Compound	Space group	System	Functional	Remark	Result
oxygen interstitial defect in amorphous In-Ga-Zn oxide of metal composition In:Ga:Zn = 1:2:1	-	site hosting a peroxo group at net defect charge 0, with Ga–O (1.97 Å) and Zn–O (2.06 Å) bonds to one atom and two In–O bonds (2.15, 2.16 Å) to the other	r²SCAN	a learned potential made the glass; not checked against measurements, and a related check on crystals missed; one site in one model	(0/2-) thermodynamic transition level above the valence band edge 0.98 eV
Dy2O3	Ia-3	interstitial Mo	r2SCAN with HSE06 band edges	a lower state may be missing; less sure for a partly filled d or f shell; an unsure finite-size correction; a charge may not be stable; the host's gap may be too narrow	(5+/4+) thermodynamic transition level above the valence band edge 1.30 eV; (5+/4+) thermodynamic transition level below the conduction band edge 4.16 eV; (4+/3+) thermodynamic transition level above the valence band edge 1.44 eV; (4+/3+) thermodynamic transition level below the conduction band edge 4.01 eV
wurtzite AlN	No. 186	molybdenum interstitial defect	DD-RSH-CAM	a lower state may be missing; less sure for a partly filled d or f shell; this method missed its lab check	(3+/2+) thermodynamic transition level above the valence band edge 2.38 eV; (3+/2+) thermodynamic transition level below the conduction band edge 4.02 eV; (2+/+) thermodynamic transition level above the valence band edge 3.38 eV; (2+/+) thermodynamic transition level below the conduction band edge 3.02 eV; (+/0) thermodynamic transition level above the valence band edge 4.35 eV; (+/0) thermodynamic transition level below the conduction band edge 2.04 eV
zinc blende InSb	No. 216	tin-for-indium substitution	HSE06 + a hydrogenic model with r2SCAN's band mass	an unsure finite-size correction; spin-orbit coupling matters here, and is left out; this method missed its lab check	(+/0) thermodynamic transition level above the valence band edge 0.36 eV; (+/0) thermodynamic transition level below the conduction band edge 0.00 eV
polar orthorhombic O2Zr	-	lithium-for-zirconium substitution	G₀W₀@r2SCAN + r2SCAN relaxation energies	the host's gap may be too narrow; the carriers probably lie mostly on the host's atoms; not converged with the cell's size; not checked against measurements	(-/3-) thermodynamic transition level above the valence band edge 1.60 eV
2H-Se2W	-	germanium-for-tungsten substitution	r2SCAN+rVV10 with HSE06 band edges	-	(-/2-) thermodynamic transition level above the valence band edge 0.92 eV; (-/2-) thermodynamic transition level below the conduction band edge 0.58 eV
α-N4Si3	No. 159	scandium-for-silicon substitution, Wyckoff 6c, CN = 4 (N), d_avg = 1.74 Å	r2SCAN with HSE06 band edges	less sure for a partly filled d or f shell; the host's gap may be too narrow; this method missed its lab check	(+/-) thermodynamic transition level above the valence band edge 0.91 eV; (+/-) thermodynamic transition level below the conduction band edge 5.23 eV
wurtzite GaN	-	tungsten interstitial defect, most stable configuration of each charge state	HSE06	not checked against measurements	(3+/2+) thermodynamic transition level above the valence band edge 1.68 eV; pressure coefficient of the (+3/+2) transition level relative to the valence band maximum 11 meV/GPa; d(E_C − E_T)/dp, +3/+2 level 27 meV/GPa
zinc blende Si0.5Ge0.5	-	germanium monovacancy, chemically ordered alloy, total spin moment of 0 μ_B in the 0 charge state and 1 μ_B in the -1 charge state	HSE06	the same atoms are lower as another defect; the spin is unsure	(0/-) thermodynamic transition level above the valence band edge 0.52 eV; (0/-) thermodynamic transition level below the conduction band edge 0.57 eV
periclase (MgO)	-	zinc-for-magnesium substitution, most stable configuration of each charge state	HSE06	not checked against measurements	(+/0) thermodynamic transition level above the valence band edge 0.08 eV; pressure coefficient of the (+1/0) transition level relative to the valence band maximum -1 meV/GPa; d(E_C − E_T)/dp, +1/0 level 66 meV/GPa
Al5O12Y3 garnet	-	boron-for-oxygen substitution	DD-RSH-CAM	an unsure finite-size correction; the host's gap may be too wide	(5+/3+) thermodynamic transition level above the valence band edge 4.22 eV; (5+/3+) thermodynamic transition level below the conduction band edge 3.87 eV
O_i defect in amorphous In-Ga oxide, cation ratio In:Ga = 1:2	-	peroxide-type site, coordination in charge state 0: O_a (Ga 1.95 Å, In 2.20 Å), O_b (Ga 2.02 Å, In 2.17 Å)	HSE06	a learned potential made the glass; not checked against measurements, and a related check on crystals missed; one site in one model	(0/2-) thermodynamic transition level above the valence band edge 1.86 eV
zinc blende AsIn	-	silicon-for-indium substitution	HSE06 + a hydrogenic model with r2SCAN's band mass	spin-orbit coupling matters here, and is left out; this method missed its lab check	(+/0) thermodynamic transition level above the valence band edge 0.43 eV; (+/0) thermodynamic transition level below the conduction band edge 0.00 eV
CuAu-ordered Ga0.5Al0.5As	No. 115	phosphorus-for-aluminum substitution, ordered phase of the alloy	HSE06	a charge may not be stable	(2+/+) thermodynamic transition level above the valence band edge 0.86 eV; (2+/+) thermodynamic transition level below the conduction band edge 0.99 eV; (+/0) thermodynamic transition level above the valence band edge 1.07 eV; (+/0) thermodynamic transition level below the conduction band edge 0.77 eV
ordered Hf0.5Zr0.5O2	No. 65	gallium-for-zirconium substitution	r2SCAN with HSE06 band edges + a polaron self-interaction correction	the host's gap may be too narrow; the carriers probably lie mostly on the host's atoms; this method missed its lab check	(0/-) thermodynamic transition level above the valence band edge 0.76 eV; (0/-) thermodynamic transition level below the conduction band edge 4.54 eV
3C-SiC	F-43m	Ir on Si's site	DD-RSH-CAM	spin-orbit coupling matters here, and is left out; less sure for a partly filled d or f shell	(+/0) thermodynamic transition level above the valence band edge 2.01 eV; (+/0) thermodynamic transition level below the conduction band edge 0.43 eV
Sn substituting for N in free-standing single-layer h-BN	-	-	dielectric-dependent range-separated hybrid r2SCAN	such values missed their lab check	(+/0) thermodynamic transition level above the valence band edge 2.40 eV; absolute (+1/0) transition level (vacuum level = 0) -5.45 eV; (0/-) thermodynamic transition level above the valence band edge 4.90 eV; absolute (0/-1) transition level (vacuum level = 0) -2.95 eV
isolated nitrogen adatom on an unsupported 2H-MoTe2 monolayer	-	-	r2SCAN+rVV10	the same atoms are lower as another defect; such values missed their lab check	(0/-) thermodynamic transition level above the valence band edge 0.96 eV; (0/-) thermodynamic transition level below the conduction band edge 0.22 eV; absolute (0/-1) transition level (vacuum level = 0) -4.12 eV
Zr adatom on freestanding monolayer 1T-ZrS2	-	-	r2SCAN+rVV10	such values missed their lab check	(2+/+) thermodynamic transition level above the valence band edge 0.68 eV; (2+/+) thermodynamic transition level below the conduction band edge 0.86 eV; absolute (+2/+1) transition level (vacuum level = 0) -6.12 eV; (+/0) thermodynamic transition level above the valence band edge 1.10 eV; (+/0) thermodynamic transition level below the conduction band edge 0.44 eV; absolute (+1/0) transition level (vacuum level = 0) -5.70 eV
adatom of H on free-standing monolayer MoS2 (2H) under 4% biaxial tension	-	-	HSE06	a shallow level, mostly set by the cell's size; depends on the cell's size; such values missed their lab check	(+/0) thermodynamic transition level above the valence band edge 0.78 eV; (+/0) thermodynamic transition level below the conduction band edge 0.50 eV; absolute (+1/0) transition level (vacuum level = 0) -5.37 eV
α-Al2O3	R-3c	Br on O's site, net spin 1 μB at charge +4 and 2 μB at charge +3, in a metastable form at charge +3	HSE06	it has rearranged away from the named sites; one charge is never the lowest (negative U); the spin is unsure; an unsure charge correction	(4+/3+) thermodynamic transition level above the valence band edge 1.43 eV; (4+/3+) thermodynamic transition level below the conduction band edge 6.69 eV
paratellurite (O2Te)	-	molybdenum-for-tellurium substitution	HSE06	less sure for a partly filled d or f shell; the host's gap may be too narrow	(2+/0) thermodynamic transition level above the valence band edge 2.05 eV; (2+/0) thermodynamic transition level below the conduction band edge 2.16 eV; (0/-) thermodynamic transition level above the valence band edge 2.59 eV; (0/-) thermodynamic transition level below the conduction band edge 1.62 eV; (-/2-) thermodynamic transition level above the valence band edge 3.22 eV; (-/2-) thermodynamic transition level below the conduction band edge 0.98 eV
HfO2	Pca21	Si on Hf's site, in its lowest form at each charge	HSE06	not checked against measurements	(0/-) thermodynamic transition level above the valence band edge 4.96 eV; pressure coefficient of the (0/-1) transition level relative to the valence band maximum 36 meV/GPa; d(E_C − E_T)/dp, 0/-1 level -27 meV/GPa
Br on Te's site in free-standing monolayer GaTe	-	-	rev-vdW-DF2	such values missed their lab check	(+/0) thermodynamic transition level above the valence band edge 1.11 eV; (+/0) thermodynamic transition level below the conduction band edge 0.34 eV; absolute (+1/0) transition level (vacuum level = 0) -4.38 eV; (0/-) thermodynamic transition level above the valence band edge 1.25 eV; (0/-) thermodynamic transition level below the conduction band edge 0.20 eV; absolute (0/-1) transition level (vacuum level = 0) -4.25 eV
rhombohedral FOY	No. 166	nitrogen interstitial defect	r2SCAN with HSE06 band edges	a lower state may be missing; the guest may have taken a host atom's site; the host's gap may be too narrow	(-/3-) thermodynamic transition level above the valence band edge 3.97 eV; (-/3-) thermodynamic transition level below the conduction band edge 2.67 eV
zinc blende BP	No. 216	chromium interstitial defect	HSE06	a lower state may be missing; less sure for a partly filled d or f shell; a charge may not be stable; this method missed its lab check	(2+/+) thermodynamic transition level above the valence band edge 0.09 eV; (2+/+) thermodynamic transition level below the conduction band edge 1.87 eV
cubic CaF2	-	boron-for-fluorine substitution	DD-RSH-CAM	a charge may not be stable; the host's gap may be too wide	(2+/+) thermodynamic transition level above the valence band edge 9.41 eV; (2+/+) thermodynamic transition level below the conduction band edge 3.93 eV; (+/0) thermodynamic transition level above the valence band edge 9.42 eV; (+/0) thermodynamic transition level below the conduction band edge 3.93 eV
substitutional N at the O site in a-InGaZnO with In:Ga:Zn = 2:1:3	-	at an O site with original In–O bond lengths of 2.19, 2.22, 2.23 and 2.25 Å	HSE06	a learned potential made the glass; not checked against measurements, and a related check on crystals missed; one site in one model	(+/-) thermodynamic transition level above the valence band edge 1.65 eV
beta-Ga2O3	-	fluorine interstitial defect	r2SCAN with HSE06 band edges	a lower state may be missing; the guest may have taken a host atom's site; the host's gap may be too narrow; the carriers probably lie mostly on the host's atoms	(2+/+) thermodynamic transition level above the valence band edge 0.98 eV; (2+/+) thermodynamic transition level below the conduction band edge 3.22 eV; (+/-) thermodynamic transition level above the valence band edge 1.81 eV; (+/-) thermodynamic transition level below the conduction band edge 2.39 eV
single Au atom adsorbed on the S side of free-standing 2H Janus MoSSe monolayer	-	-	dielectric-dependent range-separated hybrid r2SCAN	such values missed their lab check	(+/0) thermodynamic transition level above the valence band edge 1.02 eV; (+/0) thermodynamic transition level below the conduction band edge 1.57 eV; absolute (+1/0) transition level (vacuum level = 0) -5.31 eV; (0/-) thermodynamic transition level above the valence band edge 2.41 eV; (0/-) thermodynamic transition level below the conduction band edge 0.18 eV; absolute (0/-1) transition level (vacuum level = 0) -3.92 eV
Ga on Sn's site in free-standing monolayer SnS (puckered)	-	-	r2SCAN+rVV10	one charge is never the lowest in HSE06 (negative U); such values missed their lab check	(+/0) thermodynamic transition level above the valence band edge 0.96 eV; (+/0) thermodynamic transition level below the conduction band edge 0.91 eV; absolute (+1/0) transition level (vacuum level = 0) -3.99 eV; (0/-) thermodynamic transition level above the valence band edge 1.02 eV; (0/-) thermodynamic transition level below the conduction band edge 0.85 eV; absolute (0/-1) transition level (vacuum level = 0) -3.94 eV
bixbyite In2O3	Ia-3	Al on In's site, on the In site with 6 O neighbours at a mean 2.19 Å, net spin 1 μB at charge +1 and 0 μB at charge 0, in a metastable form at charge 0	HISS	this method missed its lab check	(+/0) thermodynamic transition level above the valence band edge 1.02 eV; (+/0) thermodynamic transition level below the conduction band edge 2.52 eV